| Crystal | System | Functional | Remark | Lower limit of the common logarithm of the Cu(111)-to-SiO2 uptake-rate ratio at 150 °C | Lower limit of the common logarithm of the Cu(111)-to-SiO2 uptake-rate ratio at 250 °C | Upper limit of log10 of the uptake rate on Cu(111) over that on SiO2 at 150 °C | Upper limit of log10 of the uptake rate on Cu(111) over that on SiO2 at 250 °C |
|---|---|---|---|---|---|---|---|
| bare Cu(111) versus amorphous SiO2 with 4.1 OH per nm² | initial uptake of pentakis(dimethylamido)tantalum after the inhibitor butanethiol (100 Pa; a full layer wherever it stays), precursor at 10 Pa | transition-state theory on r²SCAN+rVV10 (no better than guessing on published processes) | this method missed its lab check on sticking probabilities; first steps on ideal surfaces, not a film's selectivity; one patch of a glass that a learned potential made; the limits are for a further step that takes 1 s or no time; the slab has a lower form; this approach missed its lab check on selectivity; uptake on Cu(111) is rough | -48.2 | -42.6 | -40.6 | -33.9 |